First-principles data

freestanding (101)-oriented ZrO2 thin film 8 cation layers thick, cut from the ferroelectric orthorhombic Pca2_1 phase, polar direction c, 37 Å² surface cell with 1 H⁺ attached to the negative face and 1 F⁻ to the positive face by LDA on r²SCAN+rVV10 geometries (remark: not checked against measurements) → surface energy γ (mean of both faces, relative to the crystal and free HF at 0 K) 1.22 J/m², energy with respect to the bulk monoclinic (P21/c) phase and isolated HF at 0 K 393.8 meV per cation, relative energy of the parent bulk polymorph, referenced to bulk monoclinic P21/c 40.1 meV per cation, reaction energy relative to the bare film per pair of charges added to the surfaces, with uptake of HF (negative if favorable) -3.703 eV
a free-standing (001) film of 3 cation layers cut from polar orthorhombic (Pca21) Hf0.5Zr0.5O2, polar axis c, Hf and Zr in alternate planes, with 2 H2O taken up on each face and 1 × (H⁺ taken off on the positive face and H⁺ added on the negative face) per 26 Å² cell by r²SCAN on r²SCAN+rVV10 geometries (remark: not checked against measurements) → surface energy γ (mean of both faces, relative to the crystal and free H2O at 0 K) -0.22 J/m², energy with respect to the bulk monoclinic (P21/c) phase and isolated H2O at 0 K -68.2 meV per cation, relative energy of the parent bulk polymorph, referenced to bulk monoclinic P21/c 55.3 meV per cation, reaction energy per cell of the bare film taking up H2O (negative when exothermic) -8.331 eV